Calculated properties

Ag3ScZn8 [P3m1] was studied in LDA, where its modulus of elasticity in shear equals 34 GPa and its Young's modulus of elasticity equals 93 GPa. FeIrO6Sr [P312] was studied in r2SCAN, where its modulus of elasticity in shear equals 45 GPa and its Young's modulus of elasticity equals 119 GPa. Sc5Se5S2 [C2/m] was studied in r2SCAN+rVV10, where its modulus of elasticity in shear equals 43 GPa and its Young's modulus of elasticity equals 111 GPa. BCaGaO4 [Ccc2] was studied in r2SCAN, where its modulus of elasticity in shear equals 27 GPa and its Young's modulus of elasticity equals 74 GPa. Within r2SCAN, Ge5Pt2 [C2/c] is found to have a modulus of elasticity in shear of 55 GPa and a Young's modulus of elasticity of 144 GPa. Within r2SCAN, Ag5MgSr [I-4m2] is found to have a modulus of elasticity in shear of 22 GPa and a Young's modulus of elasticity of 59 GPa. Ruddlesden-Popper Mo2O7Sr3 was studied in PBEsol, where its modulus of elasticity in shear equals 70 GPa and its Young's modulus of elasticity equals 185 GPa. Within r2SCAN+rVV10, Ag2CdSiTe4 [I-42m] (spin polarisation off) is found to have a modulus of elasticity in shear of 13.9 GPa and a Young's modulus of elasticity of 38.1 GPa.